{"compound": "cubic RhCo7", "space_group": "Fm-3m, No. 225", "system": "Pt(Rh), 1/4 substitution", "method": "r2SCAN meta-GGA", "lattice constant a [Å]": 7.154, "mean distance from the doped site to its 12 nearest neighbours [Å]": 2.542, "change in volume per atom [%]": 0.341}
{"compound": "Mg4IrCu", "space_group": "P4/mmm", "method": "r2SCAN meta-GGA", "formation energy [eV per atom]": -0.20}
{"compound": "hexagonal Hf2Cr3Si", "space_group": "P6_3/mmc, No. 194", "system": "Zr(Hf), 1/12 substitution", "method": "DFT (PBEsol)", "substitution energy [eV]": 0.07}
{"compound": "clausthalite (lead monoselenide)", "method": "r2SCAN+rVV10", "lattice constant a [Å]": 6.148, "expt.": "a = 6.152 Å (rock-salt)"}
{"compound": "tetragonal NpOI", "space_group": "P4/nmm, No. 129", "method": "HSE06+D3(BJ)", "remark": "doubtful", "computed band gap [eV]": 1.06}
{"compound": "trigonal SnPt3S4Se4", "space_group": "P3m1, No. 156", "system": "S(Pt)[0] (site 2 of 3), 48 atoms per supercell, pure elements as reference", "method": "HSE06+D3(BJ)", "remark": "doubtful: it includes the strain energy of another functional's geometry", "formation energy [eV]": 2.52}
{"compound": "orthorhombic LaO3(001)", "space_group": "Cmcm, No. 63", "system": "8.3-Å-thick slab", "method": "HSE06 hybrid DFT", "computed smallest direct gap [eV]": 2.336}
{"compound": "tetragonal ThZn4", "space_group": "I4/mmm, No. 139", "system": "Al(Zn) (4-fold site), 1/20 substitution", "method": "N12", "density of states within about 0.4 eV of the Fermi level [states/eV per atom]": 0.555}
{"compound": "monoclinic Mg4Ag6InHg", "space_group": "P2/m, No. 10", "method": "DFT-LDA", "computed band gap [eV]": 0.00}
{"compound": "MgRhZn", "system": "thin film exposing the (001) face, thickness t ≈ 14 Å (ordered-cell indices), In substitution at the outermost Mg sites", "method": "DFT (PBEsol)", "density of states within about 0.2 eV of the Fermi level [states/eV per atom]": 0.479}
{"compound": "cubic Sc2Ir6B(111)", "space_group": "Fm-3m, No. 225", "system": "18.4-Å-thick slab", "method": "DFT-LDA", "density of states within about 0.2 eV of the Fermi level [states/eV per atom]": 0.684}
{"compound": "orthorhombic BaNiO2", "space_group": "Cmcm, No. 63", "system": "Au(Ni), 1/8 substitution", "method": "DFT (PBEsol)", "remark": "doubtful", "net spin moment of the cell [μB]": 0.334, "largest spin moment on one atom [μB]": 0.060}
{"compound": "CsLiCdO2", "space_group": "P-1", "system": "(010) surface, 16.9 Å film", "method": "HSEsol", "ionization energy [eV]": 4.41}
{"compound": "orthorhombic Mn4GaGe", "space_group": "Cmcm, No. 63", "method": "rev-vdW-DF2", "magnetic moment [μB per atom]": 1.86}
{"compound": "MgAg2GeTe4", "space_group": "I-42m", "method": "DFT (PBEsol)", "formation energy [eV per atom]": -0.21}
{"compound": "tetragonal PtPdAgGa", "space_group": "P4mm, No. 99", "method": "PET-OMAD-S (machine-learned potential)", "shear modulus (Hill average) [GPa]": 54.81, "Young's modulus (Hill average) [GPa]": 147.7, "elastic constant C11 [GPa]": 242.6, "elastic constant C12 [GPa]": 108.4, "elastic constant C13 [GPa]": 136.4, "elastic constant C33 [GPa]": 204.2}
{"compound": "monoclinic K2TiBr4I2", "space_group": "C2/m, No. 12", "method": "HSE06 hybrid DFT", "computed widest gap near the Fermi level [eV]": 2.439, "computed gap between filled and empty levels [eV]": 2.439}
{"compound": "trigonal RhTeBr", "space_group": "P3m1, No. 156", "method": "rVV10", "computed smallest direct gap [eV]": 0.894}
{"compound": "rhombohedral LiFeTi2O6", "space_group": "R3, No. 146", "system": "Na(Li), 1/4 substitution", "method": "RS-DDH", "remark": "not the ground state", "computed widest gap near the Fermi level [eV]": 3.292, "computed gap between filled and empty levels [eV]": 3.292, "net spin moment of the cell [μB]": 20, "largest spin moment on one atom [μB]": 4.103}
{"compound": "rhombohedral CsYIn2Cl6", "space_group": "R3, No. 146", "system": "Tl(In) (site 2 of 2), 1/6 substitution", "method": "r2SCAN meta-GGA", "remark": "doubtful: it includes the strain energy of another functional's geometry", "substitution energy [eV]": -0.55}
{"compound": "RuRh3", "space_group": "P4/mmm", "system": "(110) surface, 3.8 Å film", "method": "SCAN+rVV10", "remark": "doubtful: it includes the strain energy of another functional's geometry", "surface energy [J/m²]": 3.11}
{"compound": "Ba2Cu2BiS5", "space_group": "C2/m", "method": "PET-MAD-S 1.6 (machine-learned potential)", "lowest optical phonon at the zone centre (negative if imaginary) [cm⁻¹]": 50.38}
{"compound": "monoclinic Co2AuAgSn4", "space_group": "P2/m, No. 10", "system": "V(Ag)[0], 32 atoms per supercell, pure elements as reference", "method": "HSE06 hybrid DFT", "remark": "doubtful: it includes the strain energy of another functional's geometry", "formation energy [eV]": 1.03}
{"compound": "monoclinic GeSi5C6", "space_group": "Cm, No. 8", "method": "GFN1-xTB (tight binding)", "density of states within about 0.4 eV of the Fermi level [states/eV per atom]": 0.100}